Q: What does HSE06 hybrid DFT give for SnPbTe₂(10-11) (space group R-3m, #166) (terminated by half a plane of Sn, with Te beneath, from the bulk band edges)?
A: The IP is 4.45 eV.

Task: estimate the r2SCAN+rVV10 result for the (110) surface of Ba3P2O (space group Pbam) (ending in 2 Ba over P, from the bulk band edges).
Answer: IP 1.87 eV

Q: What does r2SCAN meta-GGA give for TmP₅(10-1) (space group P2₁/m, #11) (terminated by 2 P, with TmP₂ beneath, from the bulk band edges) (remark: 4f levels left out)?
A: The IP is 5.68 eV.

Q: What does HSE06 hybrid DFT give for the (10-10) surface of 2H-BaNiO3 (space group P63/mmc) (ending in Ba over O, from the bulk band edges)?
A: The IP is 5.22 eV.

Task: estimate the r2SCAN+rVV10 result for ScYTe₃(001) (space group P2₁/m, #11) (Te-terminated, with Y beneath, from the bulk band edges).
Answer: IP 6.47 eV

Q: What does HSE06 hybrid DFT give for ZrCuSiAs-type MnLaAsO(101) (space group P4/nmm, #129) (La-terminated, with MnO beneath, from the bulk band edges)?
A: The IP is 3.03 eV.

Task: estimate the r2SCAN+U result for the (011) surface of VSb2O5 (space group Pnma) (ending in O over Sb, O and VO, from the bulk band edges).
Answer: IP 5.49 eV

Q: What does r2SCAN+rVV10 give for the (110) surface of AgAlTeS (space group I212121) (ending in S over AgAl, from the bulk band edges)?
A: The IP is 5.68 eV.